First-principles data

TlInAl2Po4 in I422, No. 97 was studied in vdW-DF-cx, where its ΘD (elastic) equals 149.2 K.

YRh2B2C in Fmmm, No. 69 was studied in PBEsol, where its ΘD (elastic) equals 387.6 K.

Au7In2Ga2 in C2/m was studied in PBEsol, where its ΘD (elastic) equals 150.3 K.

Within PBEsol, intermetallic CrIr3 in Pmmn, No. 59 is found to have a ΘD (elastic) of 449.3 K.

Within PBEsol, the chromium hafnium carbide Cr2Hf2C3 in C2/m, No. 12 is found to have a ΘD (elastic) of 548.3 K.

the silver bismuth oxide Ag3BiO4 in P-43n, No. 218 was studied in MACE-MPA-0 (machine-learned potential), where its ΘD (elastic) equals 169.9 K.

Within PBEsol, Sc2AgGa2 in C2/m is found to have a ΘD (elastic) of 328.3 K.

the yttrium tantalum niobium oxide Y2TaNbO8 in C2, No. 5 was studied in SevenNet-0 (machine-learned potential), where its ΘD (elastic) equals 435.1 K.

Within HSE06, the scandium zirconium oxide Sc2ZrO in Cmmm, No. 65 is found to have a ΘD (elastic) of 478.3 K.

CdZn2Se2Te in P3m1, No. 156 was studied in PBEsol, where its ΘD (elastic) equals 219.8 K.

intermetallic HfRu6Zn in P-6m2, No. 187 was studied in PBEsol, where its ΘD (elastic) equals 360.9 K.

the titanium vanadium carbide Ti3V2C5 in C2/m, No. 12 was studied in PBEsol, where its ΘD (elastic) equals 974.2 K.

Within PBEsol, the francium potassium iodide FrKI2 in R-3m, No. 166 is found to have a ΘD (elastic) of 97.32 K.

Within PBEsol, MnIrCoAl in F-43m is found to have a ΘD (elastic) of 444.2 K.

Within PBEsol, the magnesium zinc oxide MgZn4O5 in Immm, No. 71 is found to have a ΘD (elastic) of 546.1 K.

Pd2Cd5In in P3m1 was studied in PET-OMat-S (machine-learned potential), where its ΘD (elastic) equals 192.3 K.